r²SCAN+rVV10 run on amorphous SiO2 with 4.1 OH per nm², reaction O-H* + O-SiMe2Cl* → (O)2SiMe2* + HCl (later ligand exchange; following O-H* + SiMe2Cl2 → O-SiMe2Cl* + HCl; the grafted Si is bonded to one O of the surface), 1.45 nm² cell (remark: one patch of a glass that a learned potential made) finished: H-Cl distance at the transition state (a bond that the reaction forms) = 2.18 Å, Si-O distance at the transition state (a bond that the reaction forms) = 2.20 Å, H-O distance at the transition state (a bond that the reaction forms) = 1.65 Å, O-H distance at the transition state (a bond that the reaction breaks, shorter of two) = 0.97 Å, O-H distance at the transition state (a bond that the reaction breaks, longer of two) = 0.99 Å, Si-Cl distance at the transition state (a bond that the reaction breaks) = 2.26 Å
HSE06-D3(BJ)//r²SCAN+rVV10 run on hydroxylated monoclinic HfO2(-111), with 2.3 terminal OH, 2.3 bridging OH and 2.3 H2O per nm², reaction O-H* + Hf(NMe2)4 → O-Hf(NMe2)3* + HNMe2 (first ligand exchange), 1.31 nm² cell (remark: r2SCAN+rVV10 missed its lab check on barriers; a barrierless path may exist) finished: activation barrier (from the adsorbed state) = 0.00 eV, transition-state energy (relative to the separated reactants) = -1.88 eV, reverse barrier (from the adsorbed products) = 1.14 eV